Computed values

- SnPt2S3Se3 (space group P3m1), -1.6% biaxial strain in the (0001) plane: GW (G₀W₀@PBEsol) computed band gap 1.14 eV
- K2CuAuI6 (space group I4/mmm, tetragonal): HSE (remark: doubtful: two programs disagree under PBEsol) computed band gap 1.38 eV